{"formula": "BC9N2", "sg": "#8", "xc": "r2SCAN+U+rVV10, harmonic", "lowest optical phonon at Γ (negative if imaginary) by r2SCAN+U [cm⁻¹]": 24, "highest phonon at Γ without the LO shift by r2SCAN+U [cm⁻¹]": 1654, "lowest phonon among the waves that double the cell (negative if imaginary) by r2SCAN+U [cm⁻¹]": 14, "most imaginary phonon (negative, or 0 if there is none) by r2SCAN+U [cm⁻¹]": 0, "top of the phonon spectrum by r2SCAN+U [cm⁻¹]": 1729, "mean phonon frequency by r2SCAN+U [cm⁻¹]": 902}
{"formula": "Li4WO5", "sg": "P-1", "xc": "r2SCAN+U, harmonic", "lowest optical phonon at Γ (negative if imaginary) by r2SCAN+U [cm⁻¹]": 71, "highest phonon at Γ without the LO shift by r2SCAN+U [cm⁻¹]": 841, "lowest phonon among the waves that double the cell (negative if imaginary) by r2SCAN+U [cm⁻¹]": 44, "most imaginary phonon (negative, or 0 if there is none) by r2SCAN+U [cm⁻¹]": 0, "top of the phonon spectrum by r2SCAN+U [cm⁻¹]": 860, "mean phonon frequency by r2SCAN+U [cm⁻¹]": 390}
{"formula": "CuVO3", "sg": "#62", "xc": "r2SCAN+U, harmonic", "lowest optical phonon at Γ (negative if imaginary) by r2SCAN+U [cm⁻¹]": 42, "highest phonon at Γ without the LO shift by r2SCAN+U [cm⁻¹]": 974, "lowest phonon among the waves that double the cell (negative if imaginary) by r2SCAN+U [cm⁻¹]": 23, "most imaginary phonon (negative, or 0 if there is none) by r2SCAN+U [cm⁻¹]": 0, "top of the phonon spectrum by r2SCAN+U [cm⁻¹]": 974, "mean phonon frequency by r2SCAN+U [cm⁻¹]": 354}